Calculated properties

Task: estimate the rev-vdW-DF2 result for the band of the torsion of OH bonded to Hf (one mode per cell) at the reacting site after the step Hf-O-H* + TiCl4 → Hf-O-TiCl3* + HCl (earlier: HfCl4 binds at O-H and loses Cl as HCl, then H2O replaces the grafted group's Cl with OH, releasing HCl (three times)) on α-cristobalite SiO2(101) with a single-silanol density of 4.9 nm⁻² (lateral cell size 1.6 nm²) (remark: such values missed their lab check in r2SCAN+rVV10; the product may have lower forms; less sure, as it couples to atoms that were held).
Answer: wave number (harmonic) 322 cm-1